Computed values

At the DFT-r2SCAN level, HfTa2As2Se (space group P-6m2, #187) shows a density of 11.76 g cm⁻³, an energy relative to competing phases of 158 meV atom⁻¹, a cohesive energy of 5.85 eV atom⁻¹ and a density of states at the Fermi level of 0.31 per eV per atom.